First-principles data

| Compound | Space group | System | Functional | Result |
|---|---|---|---|---|
| V6Ru7 | No. 166 | uniaxial strain ε = +0.75% along [0001] | PET-OMat-S (machine-learned potential) | energy relative to the unstrained cell 0.406 meV/atom; uniaxial stress, positive in tension 1.343 GPa |
| cubic antiperovskite Ba3SnO | - | (001) in-plane biaxial strain of -1.5% | BLYP | energy relative to the unstrained cell 3.663 meV/atom; mean in-plane stress, positive in tension -1.095 GPa |